Q: What does optB88-vdW give for ordered Hf<sub>0.8</sub>Zr<sub>0.2</sub>Se<sub>2</sub> (P-3m1) ((0001)-plane biaxial strain: +1.2%) (remark: doubtful: the gap is so narrow that the bands may be inverted)?
A: The conduction-band effective mass is 0.51 m0.

Q: What does GGA-PBEsol give for CaC2-type barium peroxide?
A: The conduction-band effective mass is 0.54 m0.